1. Ti2AlC (P6_3/mmc), V_Ti–Ar complex: r²SCAN+rVV10 on rescaled r²SCAN geometries (remark: not checked against measurements; the lone vacancy reconstructs, with one Al atom moved from its own site to a site of Ti) log10 of the vacancy concentration per host atom required to trap 50% of the Ar at 100 °C -53.6, log10 of the vacancy concentration per host atom required to trap 50% of the Ar at 400 °C -30.2, log10 of the vacancy concentration per host atom required to trap 50% of the Ar at 800 °C -19.3